Computed values

r2SCAN run on 6H-BaRuO₃, As_O (site 1 of 2), 1 in 18 finished: density of states within about 0.4 eV of the Fermi level = 0.643 states/eV per atom
LDA run on CuSn₂ in #62 finished: density of states within about 0.4 eV of the Fermi level = 0.381 states/eV per atom
PBEsol run on Ba₂V₂O₅ in #123, Ti_V, 1 in 8 (remark: doubtful: the cell isn't fully relaxed) finished: density of states within about 0.4 eV of the Fermi level = 0.443 states/eV per atom, spin polarisation near the Fermi level = 2.38 %, net spin moment of the cell = 0.185 μB, largest spin moment on one atom = 1.000 μB
HISS run on MgZr₃C₂ in #194, neutral Arᵢ, 36-atom cell finished: density of states within about 0.4 eV of the Fermi level = 0.352 states/eV per atom
LDA run on Cu₃Al in #59, Na_Al, 25% Na finished: density of states within about 0.4 eV of the Fermi level = 0.299 states/eV per atom
TASK run on Ge3Si5C6 in Cm, neutral Si-on-Ge antisite (next to 2 C), 42-atom cell finished: density of states within about 0.4 eV of the Fermi level = 0.106 states/eV per atom
r2SCAN run on Ti₁₇MoSi₆C₆ in #38 finished: density of states within about 0.4 eV of the Fermi level = 0.541 states/eV per atom
optB88-vdW run on Zr₂TiPtSi₄ in #6 finished: density of states within about 0.4 eV of the Fermi level = 0.516 states/eV per atom
PBEsol run on Ti₂WNb₂C₅ in #160, Sn_Nb (site 2 of 2), 1 in 8 (remark: doubtful: the cells may differ in a second way, such as a distortion that only some of them made, so their differences needn't come from the stated change) finished: density of states within about 0.4 eV of the Fermi level = 0.311 states/eV per atom
PBEsol run on Y₅Si₃ in #193 finished: density of states within about 0.4 eV of the Fermi level = 0.679 states/eV per atom
HSE03 run on TaW₃S₇Te in #156, Se_S (site 3 of 7), 1 in 28 finished: density of states within about 0.4 eV of the Fermi level = 0.187 states/eV per atom
SG4 run on Cu₂GeS₃ in #44, Be_Ge, 1 in 5 finished: density of states within about 0.4 eV of the Fermi level = 0.309 states/eV per atom
PBEsol run on Ca₂Ir₄ZnGa₃ in #115 finished: density of states within about 0.4 eV of the Fermi level = 0.409 states/eV per atom
r2SCAN run on B2 RuAl, Sb_Al, 6.25% Sb finished: density of states within about 0.4 eV of the Fermi level = 0.684 states/eV per atom
HSE06 run on SrLaGa₂ in #2, Cd_Ga (8-fold site), 1 in 16 finished: density of states within about 0.4 eV of the Fermi level = 0.531 states/eV per atom
PBEsol run on CrPd14Ag in P4/mmm, neutral Pd vacancy (site 1 of 5), 32-atom cell finished: density of states within about 0.4 eV of the Fermi level = 1.317 states/eV per atom, spin polarisation near the Fermi level = 18.23 %, largest spin moment on one atom = 2.828 μB
HSE06 run on Y4PdGa12 in Im-3m, neutral N interstitial, 34-atom cell finished: density of states within about 0.4 eV of the Fermi level = 0.221 states/eV per atom
r2SCAN run on BaAu3Ga2 in P6/mmm, neutral Au vacancy, 36-atom cell finished: density of states within about 0.4 eV of the Fermi level = 0.435 states/eV per atom
PBEsol run on Co₇Cu in #225, Ag_Cu, 1 in 4 finished: density of states within about 0.4 eV of the Fermi level = 1.159 states/eV per atom, spin polarisation near the Fermi level = -66.91 %, net spin moment of the cell = 45.29 μB, largest spin moment on one atom = 1.665 μB
vdW-DF run on Ba₂Ir₃O₈ in #12, N_O (site 2 of 3), 1 in 16 (remark: doubtful: the average over energy may be far from the value at the Fermi level itself, and can even change the other way) finished: density of states within about 0.4 eV of the Fermi level = 0.454 states/eV per atom
PBEsol run on La2Ir4GaSi3 in C222 finished: density of states within about 0.4 eV of the Fermi level = 0.556 states/eV per atom
r2SCAN run on LaCu4Ga6 in P-6m2 finished: density of states within about 0.4 eV of the Fermi level = 0.305 states/eV per atom
GAM run on Ir₃Fe₂Ni₂ in #63 finished: density of states within about 0.4 eV of the Fermi level = 1.015 states/eV per atom, spin polarisation near the Fermi level = -12.80 %, largest spin moment on one atom = 2.957 μB
optB86b-vdW+SOC run on Rh₁₂CoNi₃ in #123 finished: density of states within about 0.4 eV of the Fermi level = 1.499 states/eV per atom, largest spin moment on one atom = 1.824 μB, largest orbital moment on one atom, in size = 0.084 μB